Simulation summary

Task: estimate the DFT (LDA) result for a TiNbMo2(010) slab (Imm2, no. 44) (6.6 Å thick film) (remark: doubtful: it includes the strain energy of another functional's geometry).
Answer: surface energy 2.87 J/m2

Q: What does PET-OMAD-S (machine-learned potential) give for the (110) surface of LiI (Fm-3m) (8.5 Å film)?
A: The surface energy is 0.20 J/m2.

Task: estimate the EAM (force field) result for a Cu2Al3(0001) slab (P-3m1, no. 164) (15.2 Å thick film).
Answer: surface energy 0.99 J/m2

Task: estimate the DFT-r2SCAN result for a Ru2CoPtAl4(110) slab (P4/mmm, no. 123) (4.2 Å thick film) (remark: doubtful: it includes the strain energy of another functional's geometry).
Answer: surface energy 2.19 J/m2

Task: estimate the MEAM (force field) result for a MnFeNi2(110) slab (Pmmm, no. 47) (6.3 Å thick film).
Answer: surface energy 1.74 J/m2

Q: What does DFT-r2SCAN give for a CaFCl(11-20) slab (P63/mmc, no. 194) (7.8 Å thick film) (remark: doubtful: it includes the strain energy of another functional's geometry)?
A: The surface energy is 0.59 J/m2.

Q: What does DFT-PBE give for the (111) surface of L12 Ni3Fe (Pm-3m) (6.1 Å film)?
A: The surface energy is 2.02 J/m2.

Task: estimate the DFT-PBEsol result for the (11-20) surface of CaPbTe2 (R-3m) (9.0 Å film).
Answer: surface energy 0.47 J/m2